First-principles data

With optB88-vdW, we obtain for Ga4 Ir1 Pt1 Sr2 in No. 38 a calculated energy gap of 0.00 eV.
With PBEsol+DMFT, we obtain for O8 Sc1 Ta2 V1 in No. 3 (-1.5% biaxial strain in the (001) plane) a largest long-lived d-shell local moment in the paramagnetic state of 1.943 Bohr magnetons and a highest instantaneous on-site magnetic moment of the d electrons of 2.141 Bohr magnetons.